First-principles data

4H-SiC in P6₃mc, hexagonal, carbon divacancy, lowest-energy configuration for each charge state by HSE06 (remark: not checked against measurements) -> shift of the defect formation energy on -1.5% hydrostatic volume change, q = +1, Fermi level pinned at the valence band maximum -74 meV, shift of the defect formation energy on +1.5% hydrostatic volume change, q = +1, Fermi level pinned at the valence band maximum 53 meV, formation energy at -2% (001) biaxial strain relative to the unstrained crystal, charge state +1, Fermi level at the valence band maximum -659 meV, formation energy at +2% (001) biaxial strain relative to the unstrained crystal, charge state +1, Fermi level at the valence band maximum 551 meV, ΔE_form (-1% strain, uniaxial stress ∥ [100], q = +1, E_F at VBM, most stable orientation) -139 meV, ΔE_form (+1% strain, uniaxial stress ∥ [100], q = +1, E_F at VBM, most stable orientation) 14 meV
Si-O hydrolysis in Si(NH₂)₃-OSiH₃ (SiON cluster model, aqueous, H₃PO₄-assisted), with 3 extra explicit water molecules and 1 M etchant, via an associative route by PBE0-D3(BJ)/SMD//B3LYP-D4 (remark: this method missed its lab check; the change with temperature is unreliable; probably overstates the barrier, as another protonated group would leave first) -> log10 of the Eyring rate constant per bond (s⁻¹) at 80 °C and 1 M etchant -1.7, log10 of the Eyring rate constant per bond (s⁻¹) at 160 °C and 1 M etchant 1.0
the reaction cyclo[CCCH2CH2CH(O)CH]* → CCH2CH2CH(O)CHC* on W(110) by rev-vdW-DF2 (remark: this method missed its lab check) -> activation energy from the adsorbed reactant 0.80 eV
amorphous SiO2 with 4.1 Si-CH3 per nm², C atom (in CH3; bonded to 3 H, and to Si of the surface) of reacted AlMe3 (split into C2H6Al (on O) and CH3 (on Si)), coverage 0.69 per nm² by r2SCAN ΔSCF on r2SCAN+rVV10 geometries (remark: its lab check passed, but had no case like this; one small patch, and a learned potential made the glass; other products may be lower) -> C 1s BE (vs. E_vac of the adsorbate-free surface, one-point calibration to experiment) 289.29 eV